CuC4N2H4Cl2, neutral Cl-site vacancy in a sheet, supercell size: 26 atoms by TASK (remark: doubtful) -> E_vac − E_CBM 3.61 eV
In5GaTeSe5, freestanding sheet by HSE06 (remark: doubtful) -> E_vac − E_CBM 3.99 eV
triclinic V2Se3(010) surface (space group P-1, #2), 13.2 Å thick layer by HSEsol (remark: not the ground state; doubtful: this k-mesh is coarse for a metal) -> E_vac − E_CBM 5.16 eV
tetragonal SnHg3S4(100) surface (space group I-42m, #121), 15.0 Å thick layer by SG4 -> E_vac − E_CBM 4.17 eV
orthorhombic Zn2TaN3(100) surface (space group Cmc2_1, #36), 14.6 Å thick layer by SCAN -> E_vac − E_CBM 3.14 eV
trigonal CdZn2S2Te(11-20) surface (space group P3m1, #156), 6.1 Å thick layer by r²SCAN -> E_vac − E_CBM 3.65 eV
trigonal ScCuSe2(11-20) surface (space group P3m1, #156), 15.5 Å thick layer by rMS-RPBEl -> E_vac − E_CBM 3.58 eV
monoclinic Li2PtO3(010) surface (space group C2/m, #12), 9.0 Å thick layer by HSE06 -> E_vac − E_CBM 5.26 eV
MgSnSi2O6, neutral Mg on the Si site in a sheet, supercell size: 30 atoms by HSE06 (remark: doubtful) -> E_vac − E_CBM 4.49 eV
BiSb3S2Te4 (space group Pm), sheet, 1 layer by rev-vdW-DF2 (remark: doubtful) -> E_vac − E_CBM 4.51 eV
orthorhombic Ba2HgAsBi(100) surface (space group Cmc2_1, #36), 4.8 Å thick layer by HSE06 -> E_vac − E_CBM 1.67 eV
hexagonal YH3O3(0001) surface, 8.7 Å thick layer by HSE06 -> E_vac − E_CBM 1.07 eV
rhombohedral KTlCl2(11-20) surface (space group R3m, #160), 10.8 Å thick layer by r²SCAN+SOC -> E_vac − E_CBM 1.96 eV
SiGe (space group Pnnm), (001) surface, 7.9 Å film, hydrogen-capped by PBEsol -> E_vac − E_CBM 3.46 eV
Pb3Sn2Se2Te3 (space group R3m), (11-20) surface, 4.4 Å film by PBEsol -> E_vac − E_CBM 3.61 eV
monoclinic OsBiSe(010) surface (space group P2_1/c, #14), 6.4 Å thick layer by rev-vdW-DF2 -> E_vac − E_CBM 4.45 eV
Cd5S2Te3 (space group Imm2), (100) surface, 8.8 Å film by LDA -> E_vac − E_CBM 4.24 eV
LiH2N, Ni on the Li site in a sheet, Ni doping level: 8.33% by HSE06 (remark: doubtful) -> E_vac − E_CBM 1.31 eV
Y2HfO5 (space group Cmcm), (001) surface, 10.8 Å film by vdW-DF-C09 -> E_vac − E_CBM 1.07 eV
monoclinic GeSi5(010) surface (space group P2_1/m, #11), 7.7 Å layer with hydrogen surface passivation by r²SCAN -> E_vac − E_CBM 3.39 eV
HfSnS4, P on the S site (next to 1 Hf and 2 Sn) in a sheet, P doping level: 6.25% by HSE06 (remark: doubtful) -> E_vac − E_CBM 5.62 eV
Mo2SSe2Te, Sb substituting for Te in a sheet, 12.5% Sb by r²SCAN (remark: doubtful) -> E_vac − E_CBM 5.24 eV
orthorhombic LiSnBr3 (space group Cmc2_1, #36), freestanding sheet, 1L by LDA -> E_vac − E_CBM 4.01 eV
monoclinic CdHg2Se3(010) surface (space group Cc, #9), 6.5 Å thick layer by r²SCAN -> E_vac − E_CBM 4.39 eV
monoclinic In2AlBSb4(010) surface (space group Cm, #8), 4.3 Å thick layer by HSE06 -> E_vac − E_CBM 3.75 eV
Sn3TeSeS4, freestanding sheet by r²SCAN (remark: doubtful) -> E_vac − E_CBM 5.03 eV
orthorhombic PbO2(001) surface (space group Pnnm, #58), 8.5 Å thick layer by PBEsol -> E_vac − E_CBM 6.49 eV
orthorhombic Rb2MgClBr3(100) surface (space group Immm, #71), 12.5 Å thick layer by PBEsol -> E_vac − E_CBM 2.14 eV
orthorhombic AgHS(110) surface (space group Ama2, #40), 4.3 Å thick layer by LDA -> E_vac − E_CBM 2.61 eV
trigonal HgSbP(11-20) surface (space group P3m1, #156), 7.7 Å thick layer by PBEsol -> E_vac − E_CBM 4.09 eV
Ba2Ag2S2Se (space group C2/m), (001) surface, 17.8 Å film by HSE06 -> E_vac − E_CBM 2.76 eV
rhombohedral NaYSSe(11-20) surface (space group R3m, #160), 4.0 Å thick layer by HISS -> E_vac − E_CBM 2.33 eV